Calculated properties

amorphous HfO2 with 6.7 F per nm², F atom (bonded to 4 Hf of the surface) of reacted NF3 (split into NO (with O from the slab, with no bond to the surface) and 3 × F (on Hf)), coverage 0.84 per nm² by PBEsol ΔSCF on r2SCAN+rVV10 geometries (remark: not checked against measurements; one small patch, and a learned potential made the glass; the surface is metastable, as it has a lower form; other products may be lower) → F 1s binding energy shift relative to F bonded to N in gas-phase NF3 -3.59 eV